Computed values

Task: estimate the DFT-PBEsol result for SrBaHf2O6 in P4/mmm.
Answer: computed band gap 3.6 eV

Q: What does DFT-PBEsol give for ordered Ba₀.₅Sr₀.₅TiO₃ in P4/mmm (-0.5% axial strain in the [001] direction)?
A: The computed band gap is 1.8 eV.
Measurements on Ba0.5Sr0.5TiO3 (alloy, Pm-3m) find an optical gap of 3.05 eV (film, spin-coated at 5500 rpm on Si, annealed at 850 C, Tauc plot from reflectance).

Q: What does DFT-PBEsol give for ordered Sn₀.₅Ge₀.₅Te in Cm ((100) biaxial strain, ε∥ = -1.5%, ε⊥ = 0) (remark: doubtful: the gap is so narrow that the bands may be crossed or inverted)?
A: The computed band gap is 0.1 eV.

Task: estimate the GW (G₀W₀@PBE) result for HfNiSi in F-43m.
Answer: computed band gap 1.3 eV